First-principles data

ZrIn₆ (Fm3̄m, No. 225) / HSE06 / electronic DOS in a window of about ±0.2 eV centered on the Fermi energy: 0.437 states/eV per atom
Sc₄BiTe₄ (C2/m, No. 12) / r²SCAN / electronic DOS in a window of about ±0.2 eV centered on the Fermi energy: 0.368 states/eV per atom
CsCl-type iron monosilicide, -1% biaxial strain parallel to (110) / TPSS (remark: doubtful: the average over energy may be far from the value at the Fermi level itself, and can even change the other way) / electronic DOS in a window of about ±0.2 eV centered on the Fermi energy: 0.297 states/eV per atom
HfZrInAl (P4mm, No. 99) / LDA / electronic DOS in a window of about ±0.2 eV centered on the Fermi energy: 0.743 states/eV per atom / Fermi-surface average of vF: 3.941 10⁵ m/s
W₄TiC₅ (Amm2, No. 38) / r²SCAN+SOC / electronic DOS in a window of about ±0.2 eV centered on the Fermi energy: 0.514 states/eV per atom
La₂GaSi₂Ge (P6̄m2, No. 187), in the La₂GaAl₂Ge lattice / HSE06 / electronic DOS in a window of about ±0.2 eV centered on the Fermi energy: 0.518 states/eV per atom
Mo2AlNi (Cmmm) / PBEsol (remark: doubtful) / electronic DOS in a window of about ±0.2 eV centered on the Fermi energy: 0.753 states/eV per atom
CaYIrRh₃ (R3m, No. 160), [0001]–[11̄00] shear strain: +2.4% / LDA / electronic DOS in a window of about ±0.2 eV centered on the Fermi energy: 0.857 states/eV per atom
WVS₃Se (P3m1, No. 156), +0.5% biaxial strain parallel to (0001) / r²SCAN-L / electronic DOS in a window of about ±0.2 eV centered on the Fermi energy: 0.261 states/eV per atom / spin polarization P close to the Fermi level: -72.02 % / largest on-site spin moment: 0.913 μB
Ba₂AlAu (Amm2, No. 38) / PBEsol / electronic DOS in a window of about ±0.2 eV centered on the Fermi energy: 0.764 states/eV per atom / Fermi-surface average of vF: 3.023 10⁵ m/s / G_Hill: 7.15 GPa / polycrystalline Young's modulus (Hill): 19.84 GPa / direction-averaged Drude plasma frequency: 2.465 eV / direction-averaged ρλ: 26.98 10⁻¹⁶ Ω m²
In₅Ni (P4/mmm, No. 123), in the Mg₅Ni lattice / OFR2 / electronic DOS in a window of about ±0.2 eV centered on the Fermi energy: 0.393 states/eV per atom
Ag₃BiSe₄ (C2/m, No. 12) / HSE06 / electronic DOS in a window of about ±0.2 eV centered on the Fermi energy: 0.290 states/eV per atom
TaNb₂Mo (Immm, No. 71) / AM05 / electronic DOS in a window of about ±0.2 eV centered on the Fermi energy: 0.946 states/eV per atom / Fermi-surface average of vF: 4.739 10⁵ m/s
Y₃C (R3̄c, No. 167) / vdW-DF-cx / electronic DOS in a window of about ±0.2 eV centered on the Fermi energy: 1.377 states/eV per atom
RuIrCuAl₃ (P2/m, No. 10) / PBEsol+SOC / electronic DOS in a window of about ±0.2 eV centered on the Fermi energy: 0.414 states/eV per atom
Sr₂GaO₄ (I4/mmm, No. 139), in the Sr₂AlO₄ lattice / PBEsol (remark: doubtful: the average over energy may be far from the value at the Fermi level itself, and can even change the other way) / electronic DOS in a window of about ±0.2 eV centered on the Fermi energy: 1.329 states/eV per atom